## cubic Ag7Pt [Fm-3m]
r2SCAN results
dNN(Ag–Ag): 2.88 Å
dNN(Pt–Ag): 2.88 Å

## rhombohedral AgAsS2 [R-3]
r2SCAN with spin–orbit coupling results
number density of carriers of each sign without doping at 900 K: 2.4e+16 cm⁻³